First-principles data

HfTi3Si4 (Pmc21) / RPBE (remark: doubtful: it includes the strain energy of another functional's geometry) / relative energy E_rel (reference: Pm ordering): 6.522 meV per atom
ordered Ga0.25Al0.75N (Cm), Cm ordered phase, 42% dissimilar pairs / DFT-PBEsol / relative energy E_rel (reference: Pm ordering): 0.393 meV per atom